DFT results

| formula | space group | case | theory | calculated band gap [eV] |
|---|---|---|---|---|
| As4Te3S3 | Cm | - | r2SCAN+D3(BJ) | 0.8 |
| half-Heusler ZrRuSb(110) surface | - | 15.5 Å thin film | HISS | 0.0 |
| Rb3RhCl6 | P-3m1 | - | hybrid DFT (HSE06) | 3.6 |
| Y3PtAl3Si2(10-10) surface | P-62m | 11.8 Å thin film | hybrid DFT (HSE06) | 0.0 |
| Ta2NiS4 | P-3m1 | - | DFT (LDA) | 0.0 |
| MnAuAg(110) surface | I4mm | 9.4 Å thin film | DFT-PBEsol | 0.0 |
| CdGa2HfO6 | P-3m1 | (10-10) surface, 11.9 Å film | GAM | 1.5 |
| SrPdTe(11-20) surface | P-6m2 | 4.6 Å thin film | hybrid DFT (HSE06) | 1.8 |